formula; symmetry; method; result
Co1 H6 Li2 Na1; P-3m1; r2SCAN; "electron DOS mass mde 1.6 m₀; effective density of states in the conduction band at 300 K 5e+19 per cm³; energy distance from the lowest conduction band to the next 1.73 eV; mh 34 m₀; mdh* 46 m₀; Nv at 300 K 7.9e+21 per cm³"
Ca1 Mo1 O3; P-1; r2SCAN+U; "electron DOS mass mde 4.9 m₀; effective density of states in the conduction band at 300 K 2.7e+20 per cm³; CB1–CB2 separation within the CBM spin channel 0.05 eV; mh 4.8 m₀; mdh* 8.4 m₀; Nv at 300 K 6.1e+20 per cm³"
Bi2 O3; P6_3mc; r2SCAN; "electron DOS mass mde 0.44 m₀; effective density of states in the conduction band at 300 K 7.3e+18 per cm³; energy distance from the lowest conduction band to the next 0.09 eV; mh 2.2 m₀; mdh* 5.0 m₀; Nv at 300 K 2.8e+20 per cm³"
B12 Co2 Na2 O21; C2/c; r2SCAN+U; "electron DOS mass mde 28 m₀; effective density of states in the conduction band at 300 K 3.7e+21 per cm³; CB1–CB2 separation within the CBM spin channel 0.00 eV; mdh* 14 m₀; Nv at 300 K 1.3e+21 per cm³; energy offset ΔE to the next same-spin valence band 0.00 eV"
C2 Cd1 O6 Tl2; R-3m; r2SCAN+rVV10; "electron DOS mass mde 0.68 m₀; effective density of states in the conduction band at 300 K 1.4e+19 per cm³; energy distance from the lowest conduction band to the next 1.22 eV; mh 2.7 m₀; mdh* 5.0 m₀; Nv at 300 K 2.8e+20 per cm³"
Er2 Se6 Tl3 Y1; C2/m; r2SCAN+rVV10; "electron DOS mass mde 2.5 m₀; effective density of states in the conduction band at 300 K 1e+20 per cm³; energy distance from the lowest conduction band to the next 0.02 eV; mh 0.28 m₀; mdh* 0.31 m₀; Nv at 300 K 4.3e+18 per cm³"
C4H5N3; C2/c; r2SCAN+rVV10; "electron DOS mass mde 5.7 m₀; effective density of states in the conduction band at 300 K 3.4e+20 per cm³; energy distance from the lowest conduction band to the next 0.00 eV; mh 6.2 m₀; mdh* 7.3 m₀; Nv at 300 K 4.9e+20 per cm³"
Ba3 O1 S2; C2/c; r2SCAN+rVV10; "electron DOS mass mde 2.1 m₀; effective density of states in the conduction band at 300 K 7.7e+19 per cm³; energy distance from the lowest conduction band to the next 0.00 eV; mh 4.5 m₀; mdh* 7.6 m₀; Nv at 300 K 5.3e+20 per cm³"
As2 Ba1 Fe1 O8; C2; r2SCAN+U; "electron DOS mass mde 9.7 m₀; effective density of states in the conduction band at 300 K 7.6e+20 per cm³; CB1–CB2 separation within the CBM spin channel 1.66 eV; energy of the opposite-spin conduction band minimum above the CBM 3.27 eV; mh 4.1 m₀; mdh* 4.6 m₀"
Rb3PaPu3S8; R-3m; r2SCAN+rVV10; "electron DOS mass mde 18 m₀; effective density of states in the conduction band at 300 K 1.9e+21 per cm³; CB1–CB2 separation within the CBM spin channel 0.01 eV; energy of the opposite-spin conduction band minimum above the CBM 0.83 eV; mh 22 m₀; mdh* 5.5 m₀"
Al2 Na2 Sb3; P2_1/c; r2SCAN+rVV10; "electron DOS mass mde 0.78 m₀; effective density of states in the conduction band at 300 K 1.7e+19 per cm³; energy distance from the lowest conduction band to the next 0.00 eV; mh 1.1 m₀; mdh* 3.0 m₀; Nv at 300 K 1.3e+20 per cm³"
Li1 O4 Tl1 Zn2; I-42m; r2SCAN; "electron DOS mass mde 0.21 m₀; effective density of states in the conduction band at 300 K 2.4e+18 per cm³; energy distance from the lowest conduction band to the next 4.90 eV; mh 1.7 m₀; mdh* 3.4 m₀; Nv at 300 K 1.5e+20 per cm³"
Cr1 F5 K1 O1 Rb2; Fmm2; r2SCAN+U; "electron DOS mass mde 4.7 m₀; effective density of states in the conduction band at 300 K 2.5e+20 per cm³; CB1–CB2 separation within the CBM spin channel 1.87 eV; energy of the opposite-spin conduction band minimum above the CBM 1.68 eV; mh 13 m₀; mdh* 7.2 m₀"
Li2 S1 Se2 Zr1; Immm; r2SCAN; "electron DOS mass mde 1.4 m₀; effective density of states in the conduction band at 300 K 4.1e+19 per cm³; energy distance from the lowest conduction band to the next 0.63 eV; mh 0.37 m₀; mdh* 0.50 m₀; Nv at 300 K 8.9e+18 per cm³"
F9 Mg2 Tl3 Zn1; P-3m1; r2SCAN; "electron DOS mass mde 1.1 m₀; effective density of states in the conduction band at 300 K 2.9e+19 per cm³; energy distance from the lowest conduction band to the next 1.05 eV; mh 1.9 m₀; mdh* 7.7 m₀; Nv at 300 K 5.4e+20 per cm³"
RbSn2(PO4)3; R-3; r2SCAN; "electron DOS mass mde 0.52 m₀; effective density of states in the conduction band at 300 K 9.5e+18 per cm³; energy distance from the lowest conduction band to the next 0.74 eV; mh 19 m₀; mdh* 23 m₀; Nv at 300 K 2.7e+21 per cm³"
Rb2AgRhCl6; Fm-3m; r2SCAN+rVV10; "electron DOS mass mde 0.98 m₀; effective density of states in the conduction band at 300 K 2.4e+19 per cm³; energy distance from the lowest conduction band to the next 1.76 eV; mh 3.2 m₀; mdh* 13 m₀; Nv at 300 K 1.2e+21 per cm³"
Cu6 Nb1 S8 Ta1; P-4m2; r2SCAN; "electron DOS mass mde 1.5 m₀; effective density of states in the conduction band at 300 K 4.4e+19 per cm³; energy distance from the lowest conduction band to the next 0.11 eV; mh 0.98 m₀; mdh* 2.3 m₀; Nv at 300 K 8.6e+19 per cm³"
Cl4 Ga1 Np1; R-3m; r2SCAN+rVV10; "electron DOS mass mde 17 m₀; effective density of states in the conduction band at 300 K 1.8e+21 per cm³; CB1–CB2 separation within the CBM spin channel 0.00 eV; energy of the opposite-spin conduction band minimum above the CBM 0.79 eV; mh 4.4 m₀; mdh* 2.2 m₀"
cubic BaSnO3; -; r2SCAN; "electron DOS mass mde 0.20 m₀; effective density of states in the conduction band at 300 K 2.2e+18 per cm³; energy distance from the lowest conduction band to the next 3.92 eV; mh 1.9 m₀; mdh* 6.4 m₀; Nv at 300 K 4.1e+20 per cm³"
C10H8N6O7; P-1; r2SCAN+rVV10; "electron DOS mass mde 4.9 m₀; effective density of states in the conduction band at 300 K 2.7e+20 per cm³; energy distance from the lowest conduction band to the next 0.19 eV; mh 2.6 m₀; mdh* 6.2 m₀; Nv at 300 K 3.9e+20 per cm³"
Ba4 Cl2 Ge3 S9; P6_3; r2SCAN+rVV10; "electron DOS mass mde 0.83 m₀; effective density of states in the conduction band at 300 K 1.9e+19 per cm³; energy distance from the lowest conduction band to the next 0.22 eV; mh 8.2 m₀; mdh* 12 m₀; Nv at 300 K 1.1e+21 per cm³"
BiCuSnSe3; P21/m; r2SCAN+rVV10; "electron DOS mass mde 1.1 m₀; effective density of states in the conduction band at 300 K 2.9e+19 per cm³; energy distance from the lowest conduction band to the next 0.00 eV; mh 0.38 m₀; mdh* 1.9 m₀; Nv at 300 K 6.6e+19 per cm³"
Cl6 In1 Na1 Sr1; P-31c; r2SCAN+rVV10; "electron DOS mass mde 0.78 m₀; effective density of states in the conduction band at 300 K 1.7e+19 per cm³; energy distance from the lowest conduction band to the next 0.31 eV; mh 3.7 m₀; mdh* 7.2 m₀; Nv at 300 K 4.8e+20 per cm³"